{"formula": "Cu3CoMg2", "sg": "P-43m", "xc": "r2SCAN", "remark": "the magnetic order is undecided", "largest atom-resolved magnetic moment [μ_B]": 1.84, "net magnetization [T]": 0.00, "magnitude of the spin polarisation P at the Fermi energy [%]": 0.00, "energy of the lowest non-ferromagnetic order relative to the ferromagnetic state [meV per magnetic atom]": -3.1}